Calculated properties

According to ωB97M-V//ωB97X-D3(BJ), the gas-phase reaction SiCl(CH3)3 + Si(NH2)(OSiH3)3 → Si(CH3)3(NHSi(OSiH3)3) + HCl (second reactant: a molecular model of an amino group on oxide; surface modeled: silicon oxynitride) (remark: not checked against measurements) has a heat of reaction ΔH at 298 K of 34.1 kJ mol⁻¹, a molar Gibbs energy change on reaction at 100 °C and a pressure of 1 bar of 50.7 kJ mol⁻¹, a molar Gibbs energy change on reaction at 200 °C and a pressure of 1 bar of 56.0 kJ mol⁻¹, a molar Gibbs energy change on reaction at 300 °C and a pressure of 1 bar of 61.4 kJ mol⁻¹ and a molar Gibbs energy change on reaction at 400 °C and a pressure of 1 bar of 66.8 kJ mol⁻¹.